Computed values

crystal, system, functional, remark, result
V_O–N complex near the m-HfO2(001)/a-SiO2 interface, 0.6 Å into the amorphous SiO2 from interface 1, HISS, one site in one model; the defect moves or rebonds away from this site; includes a wider rearrangement of the stack; not checked against measurements, energy required to remove the N atom to a free neutral atom at fixed defect charge +1 4.52 eV; binding energy (positive if bound) relative to a free N atom (Fermi level at mid-gap of monoclinic HfO2) 2.22 eV
normal Ge–Ge bond carrying an added N atom close to the Ge(001)/GeO2 interface, 1.1 Å into the Ge from interface 1, DFT-r2SCAN, one site in one model; not checked against measurements, energy required to remove the N atom to a free neutral atom at fixed defect charge 0 3.49 eV